According to r2SCAN+rVV10, Ba2FeO6Ru (space group Fm-3m) (remark: doubtful: it includes the strain energy of another functional's geometry) has an E_f of -2.3 eV/atom. At the HSE level, AgCu3Se2 (space group C2/m) (remark: doubtful: it includes the strain energy of another functional's geometry) shows an E_f of -0.2 eV/atom. According to SOGGA, MnNi6Sn (space group P4/mmm) (remark: doubtful: it includes the strain energy of another functional's geometry) has an E_f of -0.2 eV/atom. At the PET-OMat-S (machine-learned potential) level, ZrTi3Pd4In2Sb2 (space group C2) shows an E_f of -0.6 eV/atom. According to LDA, magnesium sulfide (space group P6_3mc) (initially P63mc) (remark: doubtful: it includes the strain energy of another functional's geometry) has an E_f of -1.5 eV/atom. In the lab, MgS (Fm-3m) shows a formation enthalpy of -84.39 kcal/mol (298 K). According to GGA-PBEsol, RbSbTe2 (space group R3m) has an E_f of -0.5 eV/atom. At the LDA level, La2MnCuSi4 (space group Amm2) (remark: doubtful: it includes the strain energy of another functional's geometry) shows an E_f of -0.5 eV/atom. At the rev-vdW-DF2 level, ZrNiSn (space group Cmcm) shows an E_f of -0.4 eV/atom. At the HSE06+D3(BJ) level, SbSe2 (space group C2/m) (initially C2/m) (remark: doubtful: it includes the strain energy of another functional's geometry) shows an E_f of -0.2 eV/atom. According to r²SCAN, AlBaCuS3 (space group Cmcm) has an E_f of -1.3 eV/atom. According to LDA, sodium antimony disulfide (space group C2/c) has an E_f of -0.9 eV/atom. According to r2SCAN+D3(BJ), GeS6SnZn2 (space group R3) has an E_f of -0.6 eV/atom.